Calculated properties

Calculations on N(C) (next to 6 Ta) in MoTa2Zr2C5 (C2/m) (1 out of 15) with DFT-HSE06 yield a substitutional energy of -0.90 eV.
With DFT-r2SCAN, we obtain for Si(Ge) (site 2 of 3) in InPd3Sr2Ge4 (C222) (1 out of 12) a substitutional energy of -0.06 eV.
With DFT-HSE06, we obtain for Ge(N) in MoNa5NO4 (Cmcm) (1 out of 4) (remark: doubtful: the run may have ended in a false, metastable or unconverged electronic or spin state) a substitutional energy of 3.34 eV.
Calculations on As substituting for Te in MgTe (R-3m) (1 in 14) with HSE06+D3(BJ) (remark: doubtful: it includes the strain energy of another functional's geometry) yield a substitutional energy of 1.99 eV.